DFT results

Q: What does MGGAC give for the (100) surface of In2Al3Sb5 [I-4m2] (6.7 Å film)?
A: The electron affinity (EA) is 4.80 eV.

Q: What does PBEsol0 give for stannite-type Cu2HgSiTe4?
A: The computed max. energy gap near E_F is 1.369 eV and the computed electronic gap between occupied and empty levels is 1.369 eV.

Q: What does EV93 give for a film, in (11-20) orientation, of K-Ba-Bi compound KBaBi (thickness ~12 Å, Au replacing the outermost K atoms) (remark: doubtful)?
A: The work function φ is 2.65 eV.

Q: What does DFT-r2SCAN give for a (0 1 0)-oriented surface of Ca3Cu2O5 (calcium copper oxide) [Immm] (3.8 Å thick film)?
A: The electron affinity (EA) is 4.06 eV.

Q: What does DFT-r2SCAN give for Au_Ni in Rh-Ni-Zn compound Rh3NiZn4 [P4/mmm] (1 out of 4)?
A: The DOS near E_F (about ±0.4 eV) is 0.507 states/eV per atom.

Task: estimate the LDA (VWN) result for a film, in (110) orientation, of Hf-Rh-Cu compound Hf3RhCu2 (thickness ≈ 9 Å, indexed as {110} in the underlying cubic cell, Au substituted for the outermost Cu).
Answer: DOS near E_F (about ±0.2 eV) 0.894 states/eV per atom

Q: What does DFT-PBEsol give for neutral Vac_N in TaVN (tantalum vanadium nitride) [P3m1] (27-atom simulation cell, with respect to the elemental phases)?
A: The defect formation energy is 3.19 eV.

Q: What does DFT-r2SCAN give for Cu substituting for Ir in Ti6IrPd [Pm-3] (1 in 4)?
A: The energy of substitution is 2.04 eV.

Q: What does DFT-PBEsol give for Cu_Zn in a sheet of zinc indium selenide (1 out of 4) (remark: doubtful: the moment doesn't fit the electron count, so bands are partly filled on this k-mesh)?
A: The net spin magnetization integrated over the cell is 0.734 μB and the highest spin magnetic moment among all atomic sites is 0.182 μB.

Q: What does HSE03 give for the (100) surface of Pb3SeTe2 [Pmmn] (4.5 Å film)?
A: The E_vac − E_VBM is 4.80 eV.

Q: What does MACE-MPA-0 (machine-learned potential) give for Zn_Au (site 3 of 4) in Au4Ga3Sb3 (gold gallium antimonide) [P3m1] (1 out of 12)?
A: The energy of substitution is 0.45 eV.

Q: What does DFT-PBEsol give for a (1 0 0)-oriented surface of SrMg2PtSi (strontium magnesium platinum silicide) [I4mm] (6.6 Å thick film)?
A: The work function φ is 3.45 eV.

Task: estimate the HISS result for a (0 0 1)-oriented surface of orthorhombic yttrium indium oxide (10.9 Å thick film).
Answer: electron affinity (EA) 2.87 eV

Task: estimate the HSE12s result for a (11-20)-oriented surface of HfZrBiSb (hafnium zirconium bismuth antimonide) [P-3m1] (4.1 Å thick film).
Answer: DOS near E_F (about ±0.2 eV) 0.487 states/eV per atom

Task: estimate the DFT-HSE06 result for SrCaZn2Si2 [P-3m1].
Answer: DOS near E_F (about ±0.4 eV) 0.176 states/eV per atom

Q: What does MACE-MPA-0 (machine-learned potential) give for Ga2Si2O7 [C2/m] (remark: without LO-TO splitting)?
A: The top zone-centre optical mode is 1182 cm-1.

Q: What does DFT-PBEsol give for a (11-20)-oriented surface of KRhTe2 (potassium rhodium telluride) [R3m] (6.1 Å thick film)?
A: The electron affinity (EA) is 3.26 eV.

Q: What does PBEsol+DMFT give for As_P in FePdP (iron palladium phosphide) [P4/nmm] (1 out of 8)?
A: The highest long-lived on-site d-electron moment in the paramagnetic (PM) phase is 0.544 μB and the largest instantaneous d-shell moment m_inst is 1.735 μB.

Q: What does PBEsol+DMFT give for Co_W in wolframite-type magnesium tungstate (12.5% Co-doped)?
A: The highest long-lived on-site d-electron moment in the paramagnetic (PM) phase is 0.423 μB and the largest instantaneous d-shell moment m_inst is 1.467 μB.

Q: What does TM give for Mo_Hg in stannite Cu2HgGeS4 [I-42m] (1 out of 4) (remark: doubtful: the moment doesn't fit the electron count, so bands are partly filled on this k-mesh)?
A: The net spin magnetization integrated over the cell is 1.78 μB and the highest spin magnetic moment among all atomic sites is 1.002 μB.

Q: What does DFT-HSE06 give for Sb_Sn in Ba-Pt-Ga-Sn compound BaPtGaSn2 [I4mm] (10% Sb-doped)?
A: The DOS near E_F (about ±0.4 eV) is 0.270 states/eV per atom.

Q: What does DFT-r2SCAN give for CsMnBiCl6 (cesium manganese bismuth chloride) [P312]?
A: The formation enthalpy is -1.61 eV per atom.

Task: estimate the PBEsol+SOC result for Cu substituting for Zn in ZnTa2N4 [I41/amd] (1 in 4) (remark: doubtful).
Answer: net spin magnetization integrated over the cell 0.453 μB, highest spin magnetic moment among all atomic sites 0.170 μB and maximum absolute local orbital moment 0.027 μB

Task: estimate the PET-OMAD-S+D3(BJ) (machine-learned potential) result for Cs2GeBr6 [Fm-3m].
Answer: bulk modulus 18 GPa